Computed values

| Compound | Symmetry | Theory | Result |
|---|---|---|---|
| orthorhombic BaHf₂N₃ | Immm | DFT-r2SCAN | interband part of Im ε(ω) at a photon energy of 0.5 eV 2.4; interband part of Im ε(ω) at a photon energy of 0.75 eV 2.4; interband part of Im ε(ω) at a photon energy of 1 eV 5.1; interband part of Im ε(ω) at a photon energy of 1.25 eV 6.5; interband part of Im ε(ω) at a photon energy of 1.5 eV 8.5; interband part of Im ε(ω) at a photon energy of 2 eV 3.9 |
| TaPt8Al2 | C2/m | DFT-r2SCAN | interband part of Im ε(ω) at a photon energy of 3 eV 21; interband part of Im ε(ω) at a photon energy of 5 eV 7.5 |